crystal; symmetry; case; method; remark; result; experiment
SrYFe₂O₅; P4/mmm; -; HSE06 hybrid DFT; -; formation energy -2.46 eV atom⁻¹; -
TiCu₂Al; Fm-3m; (111) in-plane biaxial strain of +2.4%; TM; -; "electronic density of states near the Fermi level (within about 0.2 eV) 0.439 states/eV per atom; Fermi velocity averaged over the Fermi surface 4.851 10⁵ m/s"; -
Rh4Zn3P; I4/mmm; -; r2SCAN+SOC; -; average volume per atom 13.0 Å^3/atom; -
LaHgGa; P6₃/mmc; -; HSE06 hybrid DFT; -; electronic density of states near the Fermi level (within about 0.2 eV) 0.472 states/eV per atom; -
LiCd₂GaS₄; I-4; (001) in-plane biaxial strain of +1.5%; PBEsol+D3(BJ); -; electron band mass 0.21 m_e; -
MnPt2Al; Cmmm; +3% biaxial strain in the (010) plane; WC; not the ground state; "electronic density of states near the Fermi level (within about 0.2 eV) 0.484 states/eV per atom; Fermi velocity averaged over the Fermi surface 4.713 10⁵ m/s; degree of spin polarisation around EF -3.06 %; largest on-site spin moment 3.773 μ_B"; -
LiGaGeSe₄; I-4; -; GAM; -; formation energy -0.56 eV atom⁻¹; -
NbAlF₃; Pm-3m; -; r2SCAN-L; -; formation energy -1.56 eV atom⁻¹; -
Ag₃AsO₃; R3c; (0001) in-plane biaxial strain of +0.75%; DFT-LDA; -; average volume per atom 13.4 Å^3/atom; -
Mg2ScPd3; P4/mmm; -; r2SCAN meta-GGA; -; average volume per atom 16.5 Å^3/atom; -
Y₂Zn₂In; P4/mbm; same cell size and shape as Y₂Au₂In; r2SCAN meta-GGA; -; theoretical band-gap energy 0.00 eV; -
MgHg₂Hf₃Ti₃Ag₃; Cmm2; under uniaxial strain of -0.5% in the [010] direction; r2SCAN meta-GGA; -; "electronic density of states near the Fermi level (within about 0.4 eV) 0.571 states/eV per atom; total energy per atom referenced to zero strain 0.121 meV atom⁻¹; uniaxial tensile stress (negative in compression) -0.340 GPa"; -
CrMoCN; P3m1; +2% biaxial strain in the (0001) plane, other dimensions held; r2SCAN+rVV10; -; "electronic density of states near the Fermi level (within about 0.2 eV) 0.532 states/eV per atom; Fermi velocity averaged over the Fermi surface 3.848 10⁵ m/s; total energy per atom referenced to zero strain 17.55 meV atom⁻¹; ⟨σ∥⟩ (tension positive) 14.80 GPa"; -
CsCrSO₆; P312; up-up-down magnetic order; DFT (PBEsol); -; theoretical band-gap energy 0.29 eV; -
Ti₂RhNiAg₂Al₂; P4mm; -; r2SCAN meta-GGA; -; average volume per atom 15.1 Å^3/atom; -
AlAsSSe₃; P1; under uniaxial strain of -0.8% in the [010] direction; HISS; -; average volume per atom 26.8 Å^3/atom; -
C6H4S4; P-1; at 1.5 GPa; PBEsol+D3(BJ); doubtful; electron band mass 2.64 m_e; -
F; Cmce; at 4 GPa; HSE06+D3; -; "cell parameter a 4.691 angstrom; lattice parameter b 3.186 angstrom; c-axis lattice parameter 6.352 angstrom; density 2.659 g/cm3; mean nearest-neighbor separation 1.387 angstrom; shortest bond length from F to its first coordination sphere 1.387 angstrom"; F2 (solid) at ambient pressure: density = 1.9 g/cm³
RuIrNi₂Cu₈; I4/mmm; -; MACE-MPA-0 (machine-learned potential); -; formation energy 0.11 eV atom⁻¹; -
C2H6N10O2; P-1; +2% biaxial strain in the (001) plane, other dimensions held; optB86b-vdW; -; theoretical band-gap energy 3.40 eV; -
Ba2Fe2OSe2Br2; I4/mmm; -; r2SCAN meta-GGA; -; "electronic density of states near the Fermi level (within about 0.2 eV) 0.182 states/eV per atom; degree of spin polarisation around EF -29.13 %; largest on-site spin moment 3.511 μ_B"; -
Mg₄ZnCdO₆; C2; under uniaxial strain of +2% in the [010] direction; HSE06 hybrid DFT; -; "theoretical smallest direct gap 3.998 eV; direction-averaged hole mass mh (harmonic mean) 0.900 m_e; total energy per atom referenced to zero strain 2.945 meV atom⁻¹; uniaxial tensile stress (negative in compression) 4.782 GPa"; -
PN₂Cl₅; P1; pressure: 1.5 GPa; r2SCAN+D3(BJ); -; direction-averaged hole mass mh (harmonic mean) 3.024 m_e; -
InGaAl5P7; R3m; -; PET-OMat-S (machine-learned potential); -; "c44 39.49 GPa; νH 0.259; hardness (Vickers, empirical estimate) 6.738 GPa; longitudinal sound speed in the polycrystalline material 6.826 km/s; aggregate shear-wave velocity VS 3.893 km/s; Debye temperature (elastic) 462.5 K"; -